Computed values

MnBa2Si2O7 (space group C2/c), (010)-oriented surface, terminated by 2 Ba over 2 O / r2SCAN+U / outer atoms move out from slab middle (Ba): -0.37 Å
GaCuTeS (space group Cc), (010)-oriented surface, terminated by Cu over TeS / r2SCAN / surface energy: 0.42 J/m2